Simulation summary

| crystal | space group | system | functional | electron effective mass m* [m0] |
|---|---|---|---|---|
| orthorhombic AgAlS2 | Pna21, orthorhombic | uniaxial strain ε = -1.5% along [001] | r²SCAN | 0.24 |